DFT results

NpRbI$_2$Br$_6$ (No. 2) by r2SCAN+rVV10 => principal component of the electric field gradient at the rubidium site -2.98 ×10²¹ V/m², EFG asymmetry parameter η at the Rb site 0.41, magnitude of C$_Q$(Rb) 9.63 MHz, highest zero-field quadrupole resonance frequency of the Rb nuclei 4.95 MHz, principal component of the electric field gradient at the iodine site 129 ×10²¹ V/m², EFG asymmetry parameter η at the I site 0.07
RuCu3F8 (P21, monoclinic), 99Ru Mössbauer spectrum by r2SCAN => Ru isomer shift relative to Ru metal -0.73 mm/s, quadrupole coupling eQV_zz at the Ru site -1.07 mm/s, principal component of the electric field gradient at the ruthenium site -13.8 ×10²¹ V/m², EFG asymmetry parameter η at the Ru site 0.56
YSc6S8 (Fm-3m) by r2SCAN => interband part of Im ε(ω) at a photon energy of 0.5 eV 10, interband part of Im ε(ω) at a photon energy of 0.75 eV 7.3, interband part of Im ε(ω) at a photon energy of 1 eV 2.8, interband part of Im ε(ω) at a photon energy of 1.25 eV 2.2, interband part of Im ε(ω) at a photon energy of 1.5 eV 1.8, interband part of Im ε(ω) at a photon energy of 2 eV 1.0
Mg-Ag-Al compound Mg$_3$Ag$_3$Al$_2$ (No. 71) by r2SCAN => interband part of Im ε(ω) at a photon energy of 3 eV 7.6, interband part of Im ε(ω) at a photon energy of 5 eV 1.7
lanthanum iron iridium germanide (La$_2$Fe$_3$IrGe$_4$) (No. 115) by r2SCAN => DOS at E$_F$ with SOC 0.40 per eV per atom
Ni-Pd-Bi compound NiPdBi$_2$ (No. 164) by r2SCAN => interband part of Im ε(ω) at a photon energy of 3 eV 13, interband part of Im ε(ω) at a photon energy of 5 eV 5.3
titanium telluride (Ti$_5$Te$_8$) (No. 12) by r2SCAN+rVV10 => elastic constant C$_{46}$ -8.1 GPa
ytterbium manganese fluoride (YbMnF$_7$) (No. 4) by r2SCAN+U => spacing between the uppermost valence band and the next one of like spin 0.00 eV, energy separation between the spin-up and spin-down valence-band maxima 0.91 eV
Y6Sb3As2Se (C2/m) by r2SCAN+rVV10 => bare intraband plasma frequency ħω_p 3.18 eV, lowest principal unscreened plasma frequency 3.05 eV, first (lowest) plasmon energy 0.84 eV, width of the transparency window above the plasmon 0.14 eV, opaque-surface solar absorptance α$_{sol}$ 63 %, daylight transmittance of a 10 nm film 39 %
Sr$_2$GeBr$_6$ (No. 14) by r2SCAN+rVV10 => electron effective mass m$_e$* along the b direction 0.66 m₀, conduction-band effective mass at 15° from the c axis 1.7 m₀, m$_e$* (15° from a*) 4.8 m₀
In-Sn-Bi compound In$_5$Sn$_2$Bi$_5$ (No. 12) by r2SCAN+rVV10 => elastic constant C$_{11}$ 49.9 GPa, elastic constant C$_{12}$ 44.6 GPa, elastic constant C$_{13}$ 42.4 GPa, elastic constant C$_{22}$ 63.2 GPa, elastic constant C$_{23}$ 36.9 GPa, elastic constant C$_{33}$ 58.7 GPa
V$_5$CuLi$_4$O$_{15}$Cl (No. 75) by r2SCAN+U => Cu 3d orbital occupancy per atom 9.2, normalized first moment of the occupied Cu 3d projected density of states about the VBM -3.68 eV, V 3d orbital occupancy per atom 2.9, normalized first moment of the occupied V 3d projected density of states about the VBM -3.83 eV, O 2p orbital occupancy per atom 4.8, normalized first moment of the occupied O 2p projected density of states about the VBM -2.86 eV
Mo-Ni-Zn compound MoNi$_2$Zn (No. 123) by r2SCAN => average volume per atom 12 Å³/atom
La4ZnAl3 (R-3m) by r2SCAN => real permittivity ε′ at 633 nm -1.1, imaginary part of the dielectric function at 633 nm 23
zirconium aluminum antimonide (Zr$_5$Al$_2$Sb) (No. 140) by r2SCAN => interband part of Im ε(ω) at a photon energy of 0.5 eV 67, interband part of Im ε(ω) at a photon energy of 0.75 eV 47, interband part of Im ε(ω) at a photon energy of 1 eV 30, interband part of Im ε(ω) at a photon energy of 1.25 eV 21, interband part of Im ε(ω) at a photon energy of 1.5 eV 17, interband part of Im ε(ω) at a photon energy of 2 eV 16
RbAsS3 (P21) by r2SCAN+rVV10 => electron DOS mass m$_{de}$ 1.3 m₀, effective density of states at the conduction band edge at room temperature 3.6e+19 per cm³, CB1–CB2 separation 0.22 eV, valence-band hole effective mass 1.7 m₀, density-of-states mass m$_d$* for holes 3.2 m₀, effective density of states for holes at room temperature 1.4e+20 per cm³
Hf-Mo-Pd compound Hf$_3$Mo$_2$Pd (No. 65) by r2SCAN => theoretical band-gap energy (incl. SOC) 0.00 eV
Rh-Pd-Pt compound Rh$_2$Pd$_2$Pt$_3$ (No. 12) by r2SCAN => Fermi-level DOS projected onto Rh 4d orbitals (per eV per Rh atom) 1.63, Fermi-level DOS projected onto Pd 4d orbitals (per eV per Pd atom) 0.93, Fermi-level DOS projected onto Pt 5d orbitals (per eV per Pt atom) 1.12
Hf2TiTaN (P4/mmm) by r2SCAN => ρλ along the worst axis 12.7 ×10⁻¹⁶ Ω m²
ZrNiC (P-62m) by r2SCAN => interband part of Im ε(ω) at a photon energy of 3 eV 17, interband part of Im ε(ω) at a photon energy of 5 eV 10
cesium potassium cadmium hydride (CsKCdH$_4$) (No. 63) by r2SCAN+SOC => spin-orbit-induced spin splitting in the valence band 0.00 meV, k-linear spin-splitting coefficient of the valence band 0.00 eV Å, conduction-band spin splitting 0.00 meV, spin-splitting coefficient α$_{CB}$ 0.00 eV Å
ScLaO$_2$S (No. 99) by r2SCAN => principal component of the electric field gradient at the lanthanum site 7.55 ×10²¹ V/m², EFG asymmetry parameter η at the La site 0.00, magnitude of C$_Q$(La) 37.6 MHz, highest zero-field quadrupole resonance frequency of the La nuclei 8.06 MHz, principal component of the electric field gradient at the scandium site 4.87 ×10²¹ V/m², EFG asymmetry parameter η at the Sc site 0.00
Bi3AuS5 (C2/m) by r2SCAN+rVV10 => mean Bader atomic volume of bismuth 23.1 Å3, mean Bader atomic volume of gold 24.8 Å3, mean Bader atomic volume of sulfur 26.3 Å3
Y-Sc compound YSc$_2$ (No. 166) by r2SCAN => Fermi-level DOS projected onto Y 4d orbitals (per eV per Y atom) 0.69, Fermi-level DOS projected onto Sc 3d orbitals (per eV per Sc atom) 0.69